We ran RPBE on rescaled r2SCAN geometries on an isolated [100] wire in vacuum, 1.36 nm in diameter, of orthorhombic TiSi2 (space group Cmcm) (modeled as a periodic Ti12Si24 cell of 36 atoms) (remark: not checked against measurements) and found that its E − E_bulk per atom at 0 K is 0.424 eV per atom and its excess energy per unit nominal surface area at 0 K is 1.59 J m⁻². We ran PBEsol ΔSCF on HSE06 geometries on an O atom (bonded to 1 Ga at 1.85 Å, 1 Zn at 2.01 Å and 1 In at 2.13 Å; 3.1 Å from the defect's centre; 4.5 Å into the amorphous InGaZnO4 from the interface) at an O vacancy with added F (charge +1; 1.9 Å into the amorphous InGaZnO4 from the interface) in a stack of a-SiO2/a-InGaZnO4 stack (model 2) (remark: atoms' shifts narrowly missed their lab check; one small model of the interface) and found that its O 1s core-level shift relative to the same atom in the defect-free structure is 0.50 eV, its O 1s ΔBE, initial-state part (with defect minus without, same atom) is 0.44 eV and its final-state contribution to the O 1s core-level shift relative to the same atom without the defect is 0.06 eV. When heavily doped InAs (F-43m) with 3.12% substitution of As by Sb ([Sb] = 5.6×10²⁰ cm⁻³) (periodically repeated neutral impurity, at the pure host's r2SCAN+rVV10 lattice constants, SOC not included) is calculated with HSE06 on r2SCAN geometries (remark: this method missed its lab check), the theoretical shift in bandgap energy from the undoped to the doped crystal (host-like band edges) is 0.011 eV. We ran r2SCAN+rVV10 on BN (space group P63/mmc) (layered hexagonal structure, in tension along [2-1-10], other stresses relaxed) (remark: past the first instability in r2SCAN+rVV10) and found that its ΔV/V0 at 25% tensile strain is 14.7 %, its ΔV/V0 at 27.5% tensile strain is 15.3 %, its ΔV/V0 at 30% tensile strain is 16.0 %, its ΔV/V0 at 32.5% tensile strain is 15.9 %, its ΔV/V0 at 35% tensile strain is 15.3 % and its ΔV/V0 at 37.5% tensile strain is 14.4 %. We ran LAK on r2SCAN geometries on a Ga atom (neighbours O at 1.81, 1.90, 1.92 and 2.03 Å; nearest metal Ga at 2.84 Å; 2.18 Å from the defect) at an O vacancy with one H 2.1 Å away (charge 0; as H on metal; the missing O was bonded to 2 Ga; the metals nearest to the vacant site are Ga at 1.2 Å, Ga at 2.2 Å, Ga at 3.2 Å, Ga at 3.5 Å and Ga at 3.5 Å) in amorphous Ga2O3 (remark: not checked against measurements; a learned potential made the glass; the isotropic part lacks core polarization; this form is never the stable one in HSE06) and found that its Ga-69 isotropic HFCC is 183 MHz, its ⁶⁹Ga principal hyperfine coupling (smallest in magnitude) is 167 MHz, its ⁶⁹Ga hyperfine tensor eigenvalue of second-largest magnitude is 170 MHz and its ⁶⁹Ga hyperfine tensor eigenvalue of greatest magnitude is 211 MHz. When a Ga atom (bonded to 4 O; to 5 O without the defect; 2.14 Å from the defect) at an O vacancy holding one H (charge -1; as H on metal; the missing O was bonded to 1 In, 1 Ga and 2 Zn; nearest metals Zn at 1.8 Å, Zn at 1.9 Å, Ga at 2.1 Å, In at 2.4 Å and In at 3.4 Å) in amorphous In-Ga-Zn oxide (In:Ga:Zn = 2:3:1) is calculated with DFT (r2SCAN) (remark: not checked against measurements; a learned potential made the glass; metals trap two of the electrons, and in HSE06 such forms are almost never as stable as charge +1; without the cell's charged background, about 0.2 eV higher per unit of positive charge; with the core hole its sign may differ), the initial-state ΔBE(Ga 1s) vs. the Ga mean in the defect-free film is 0.41 eV and the defect-induced initial-state shift in the Ga 1s binding energy of the same atom is 0.19 eV. When the step AlCl* + H* ⟶ HCl* + Al* on the mixed Al/Ru-terminated RuAl(110) slab is calculated with rev-vdW-DF2 (remark: this method puts whole depositions too far uphill), the reaction energy E_rxn, non-interacting separate adsorbates is 1.98 eV. When Ga-site Pd (Pd_Ga) in wurtzite GaN (charge 0, spin 3/2, about C3v symmetry, nucleus: Pd with 4 N at 2.09 Å, part of the defect and with the most spin) is calculated with DD-PBE0 on HSE06 geometries, the integrated spin magnetization in the atom's Voronoi volume is 1.417 electrons. When a Cl atom (bonded to B, and to Al of the surface; one of 2 alike) of intact adsorbed BCl3 on clean a-Al2O3 slab (surface coverage 0.90 nm⁻²) is calculated with r2SCAN on r2SCAN+rVV10 geometries (remark: one small patch, and a learned potential made the glass; at best metastable, as a reacted form is lower; a bond of the surface opens), the ground-state QTAIM charge of Cl is -0.73 e, the final-state Bader charge of Cl, including the core-hole charge is 0.00 e, the Bader electrons gained by the adsorbate upon core-hole creation (overestimates the charge transfer) is 0.16 and the max–min spread in initial-state Cl 2p3/2 chemical shifts among like atoms is 0.27 eV. We ran PBEsol on HSE06 geometries on the Cl-Y pair (Cl_O–Y_Zr) in baddeleyite (ZrO2) (charge +1, spin 1/2, on the O site with 3 Zr at a mean 2.09 Å, about C1 symmetry, nucleus: Zr with 6 O at 2.04 to 2.23 Å and 1 Cl at 2.57 Å, 4.92 Å from the atom with the most spin) (remark: this charge is never the stable one; the isotropic part is numerically unsure by about 3 MHz; the isotropic part lacks core polarization) and found that its isotropic component of the ⁹¹Zr hyperfine tensor is -5.01 MHz. When Ca on Al's site next to interstitial H in wurtzite AlN (space group P63mc) (charge +1, spin 1/2, about C1 symmetry, nucleus: Al with 4 N at 1.86 to 1.90 Å, 1.9 Å from the atom with the most spin) is calculated with PBEsol on HSE06 geometries, the ²⁷Al nuclear quadrupole coupling constant (NQCC) is 5.07 MHz and the integrated spin magnetization in the atom's Voronoi volume is -0.001 electrons. When an In atom (bonded to 5 O; 3.22 Å from the defect) at an O vacancy (charge 0; the missing O was bonded to 2 In and 1 Ga; nearest metals Ga at 1.5 Å, In at 1.6 Å, In at 2.3 Å, In at 3.2 Å and In at 3.5 Å) in amorphous InGaZnO_x (In/Ga/Zn molar ratio 10/1/1) is calculated with DFT (r2SCAN) (remark: not checked against measurements; a learned potential made the glass; with the core hole its sign may differ), the initial-state ΔBE(In 1s) vs. the In mean in the defect-free film is 0.21 eV and the defect-induced initial-state shift in the In 1s binding energy of the same atom is -0.03 eV. When the band of the Si-H stretch of SiH bonded to three Si (2 modes per cell) beside the reacting site before the step SiH3CH3(g) → SiH3* + CH3* (at two bonded surface atoms (bare Si and bare Si)) on Si(110) with adsorbed H covering the rest of the surface (supercell cross-section 1.3 nm²) is calculated with rev-vdW-DF2, the mean harmonic wavenumber weighted by IR intensity is 2080 cm⁻¹. When the Y-H pair (Y_Hf–H_i) in monoclinic HfO2 (space group P2_1/c) (total magnetization (μB): 1 for q = -1, 0 for q = -2, metastable minimum for q = -2) is calculated with HISS (remark: one charge is never the lowest (negative U); the pair isn't bound at some charges; this method missed its lab check), the E(-/2-) - E_VBM is 6.55 eV and the E_CBM - E(-/2-) is 0.03 eV. When the transition state of the gas-phase ligand exchange AlH(CH3)2 + SiCl(CH3)3 → AlH(CH3)Cl + Si(CH3)4 (singlet path) is calculated with ωB97X-D3(BJ), the imaginary frequency magnitude is 248 cm⁻¹, the Al–Si distance for the extra bond between the two reactants is 2.85 angstrom, the Al-Si Mayer bond order (extra bond between the reactants) is 0.14 and the Σq_Hirshfeld (atoms of reactant 1) is -0.11 e. We ran optB86b-vdW on r2SCAN geometries on Y diffusion via vacancies in tetragonal IrO2 (space group P4_2/mnm) (substituting for Ir, as a complex with a vacant Ir site) (remark: not checked against measurements; a structure wasn't relaxed in its final electronic state; activation energies built on it missed their lab check) and found that its Em along [001] is 4.50 eV, its upper limit on the migration energy for diffusion in all three dimensions is 4.69 eV and its highest transition-state energy among the impurity hops, referenced to the ground-state impurity–vacancy complex is 2.83 eV.